Simulation summary

DD-PBE0 on HSE06 geometries run on wurtzite AlN (P63mc, No. 186), Cr replacing Al (Cr_Al), charge -2, spin 5/2, about C3v symmetry, nucleus: Al with 4 N at 1.81 to 1.92 Å, 3.09 Å from the atom with the most spin, mean of 6 alike finished: ²⁷Al nuclear quadrupole coupling constant (NQCC) = -7.31 MHz, N↑ − N↓ in the atom's Voronoi cell = 0.034 electrons
HSE06 run on α-Al2O3 (R-3c), interstitial Ag, charge 0, spin 1/2, about C3 symmetry, nucleus: Al with 3 O at 1.78 Å and 1 Ag at 2.17 Å, with the most spin (remark: this charge is never the stable one) finished: ²⁷Al nuclear quadrupole coupling constant (NQCC) = -18.4 MHz, EFG asymmetry (Vxx − Vyy)/Vzz = 0.00, N↑ − N↓ in the atom's Voronoi cell = 0.314 electrons, integrated s spin density inside the atomic PAW sphere = 0.134 electrons, p contribution to the site's PAW-sphere spin magnetisation = 0.091 electrons, Nd↑ − Nd↓ in the atom's PAW sphere = 0.005 electrons